Computed values

rhombohedral NaVS<sub>2</sub>O<sub>8</sub> (R-3)
functional: r²SCAN+U shifted to the HSE06 gap
n(0): 1.69
electronic dielectric constant: 2.86
real part of the complex refractive index at 589 nm: 1.71
optical anisotropy Δn in the long-wavelength limit: 0.004
birefringence Δn at 589 nm: 0.002
Abbe number V<sub>d</sub>: 40

orthorhombic K<sub>2</sub>MnSO<sub>4</sub>F<sub>3</sub> (Pbcn)
functional: r²SCAN+U shifted to the HSE06 gap
n(0): 1.54
electronic dielectric constant: 2.37
real part of the complex refractive index at 589 nm: 1.56
optical anisotropy Δn in the long-wavelength limit: 0.041
birefringence Δn at 589 nm: 0.047
Abbe number V<sub>d</sub>: 43